First-principles data

AgCuZnGeTe4 (I-4) by LDA -> density of states within about 0.2 eV of the Fermi level 0.122 states/eV per atom
ZrGaAl2 (I4/mmm, tetragonal), P = 15 GPa by PBEsol -> density of states within about 0.2 eV of the Fermi level 0.296 states/eV per atom, mean Fermi velocity 6.710 10⁵ m/s
Ba2NiCuAs2 (P-6m2, hexagonal) by r2SCAN+rVV10 -> density of states within about 0.2 eV of the Fermi level 0.512 states/eV per atom
SnGe (Pmma, orthorhombic), P = 6 GPa by WC -> density of states within about 0.2 eV of the Fermi level 0.070 states/eV per atom
Pt3In2Cu (P-3m1) by r2SCAN -> density of states within about 0.2 eV of the Fermi level 0.374 states/eV per atom, Drude plasma energy (mean over directions) 5.632 eV, Drude plasma energy (in the basal plane) 5.443 eV, Drude plasma energy (along c) 5.993 eV, resistivity times mean free path, ρλ (mean over directions) 12.68 10⁻¹⁶ Ω m², resistivity times mean free path, ρλ (in the basal plane) 12.52 10⁻¹⁶ Ω m²
CdCuGe2P4 (I-4, tetragonal) by TPSS -> density of states within about 0.2 eV of the Fermi level 0.479 states/eV per atom
Mn2AlSi2 (P-3m1) by r2SCAN+rVV10 (remark: not the ground state) -> density of states within about 0.2 eV of the Fermi level 0.366 states/eV per atom, spin polarisation near the Fermi level -60.37 %, largest spin moment on one atom 2.245 μB
RbBC (P6_3/mmc, hexagonal) by vdW-DF3-opt1 -> density of states within about 0.2 eV of the Fermi level 0.071 states/eV per atom
CrB-type NbB (Cmcm), -0.8% biaxial strain in the (001) plane by r2SCAN+D3(BJ) -> density of states within about 0.2 eV of the Fermi level 0.218 states/eV per atom, mean Fermi velocity 6.331 10⁵ m/s, energy relative to the unstrained cell 2.811 meV/atom, mean in-plane stress, positive in tension -5.079 GPa
Pt2Si (I4/mmm) by LDA -> density of states within about 0.2 eV of the Fermi level 0.246 states/eV per atom, mean Fermi velocity 10.59 10⁵ m/s
Pt2Mo-type VNi2 (Immm, orthorhombic), +0.8% isotropic strain within the (010) plane by PBEsol -> density of states within about 0.2 eV of the Fermi level 0.863 states/eV per atom, mean Fermi velocity 3.407 10⁵ m/s, energy relative to the unstrained cell 0.941 meV/atom, mean in-plane stress, positive in tension 1.660 GPa
Ti2TaAl3 (P2/m) by HSE12+SOC -> density of states within about 0.2 eV of the Fermi level 0.444 states/eV per atom
AgCu3Pt2 (P3m1, trigonal) by sX-LDA -> density of states within about 0.2 eV of the Fermi level 0.256 states/eV per atom
Zr6N (P-31m, trigonal) by optB88-vdW -> density of states within about 0.2 eV of the Fermi level 0.912 states/eV per atom
Mo3Al (Cmcm, orthorhombic), constrained to the Ta3Al lattice by PBEsol (remark: doubtful: a control may not isolate what it is meant to, or may not be quite as described) -> density of states within about 0.2 eV of the Fermi level 0.590 states/eV per atom
C40 VSi2 (P6_222, hexagonal) by HSE06 -> density of states within about 0.2 eV of the Fermi level 0.372 states/eV per atom
RbLiZnF6 (P312, trigonal) by LDA -> density of states within about 0.2 eV of the Fermi level 1.237 states/eV per atom
Ti6ZnSi (Pm-3, cubic) by BEEF-vdW -> density of states within about 0.2 eV of the Fermi level 1.211 states/eV per atom
Ta3Nb2Au (P4/mmm, tetragonal) by r2SCAN+SOC -> density of states within about 0.2 eV of the Fermi level 0.908 states/eV per atom
Lu2Mn3NiSi4 (C222, orthorhombic) by PBEsol -> density of states within about 0.2 eV of the Fermi level 0.580 states/eV per atom, spin polarisation near the Fermi level -13.79 %, largest spin moment on one atom 1.774 μB
Pt2ZnGa2 (P-3m1, trigonal) by HISS -> density of states within about 0.2 eV of the Fermi level 0.219 states/eV per atom
Hf2NbSb (P4/mmm, tetragonal) by TPSS -> density of states within about 0.2 eV of the Fermi level 0.604 states/eV per atom, mean Fermi velocity 4.420 10⁵ m/s
Hg4SSe2Te (P4/mmm, tetragonal) by PBEsol -> density of states within about 0.2 eV of the Fermi level 0.524 states/eV per atom, shear modulus (Hill average) 20.40 GPa, Young's modulus (Hill average) 55.41 GPa, elastic constant C11 94.59 GPa, elastic constant C12 57.38 GPa, elastic constant C13 43.67 GPa
YAuF6 (R-3, rhombohedral) by HSE06 -> density of states within about 0.2 eV of the Fermi level 0.850 states/eV per atom
W2NbC2Si (Amm2) by r2SCAN+SOC -> density of states within about 0.2 eV of the Fermi level 0.396 states/eV per atom
MgZr3Pt2AuAl2 (Amm2, orthorhombic) by LDA -> density of states within about 0.2 eV of the Fermi level 0.412 states/eV per atom
HfPd2Ag (I4/mmm, tetragonal) by PBEsol -> density of states within about 0.2 eV of the Fermi level 0.356 states/eV per atom, mean Fermi velocity 5.654 10⁵ m/s, shear modulus (Hill average) 73.52 GPa, Young's modulus (Hill average) 194.1 GPa, elastic constant C11 234.9 GPa, elastic constant C12 149.4 GPa
Au5Cu (P4/mmm, tetragonal) by LDA -> density of states within about 0.2 eV of the Fermi level 0.264 states/eV per atom
Rh5Cu (P4/mmm, tetragonal) by r2SCAN -> density of states within about 0.2 eV of the Fermi level 1.313 states/eV per atom, Drude plasma energy (mean over directions) 7.018 eV, Drude plasma energy (in the basal plane) 7.332 eV, Drude plasma energy (along c) 6.342 eV, resistivity times mean free path, ρλ (mean over directions) 4.863 10⁻¹⁶ Ω m², resistivity times mean free path, ρλ (in the basal plane) 4.428 10⁻¹⁶ Ω m²
ScAlNAs (R3m, rhombohedral) by PBEsol -> density of states within about 0.2 eV of the Fermi level 0.235 states/eV per atom
Sr2MnO2F2 (I4/mmm, tetragonal) by BLYP (remark: not the ground state) -> density of states within about 0.2 eV of the Fermi level 0.289 states/eV per atom, spin polarisation near the Fermi level -81.36 %, largest spin moment on one atom 2.902 μB
Ti3Zr (P-6m2) by LDA -> density of states within about 0.2 eV of the Fermi level 1.103 states/eV per atom, mean Fermi velocity 2.211 10⁵ m/s